Calculated properties

Mo$_4$S$_6$SeTe in Pm, monoclinic, under +2.25% shear between [010] and [001]
functional: PET-MAD-S 1.6+D3(BJ) (machine-learned potential)
strain-induced change in total energy: 0.495 meV/atom
σ$_{shear}$: 0.321 GPa

H$_4$InNF$_4$ in I4/mcm, tetragonal
functional: PBE+D3(BJ)
ΔE$_f$: -1.55 eV per atom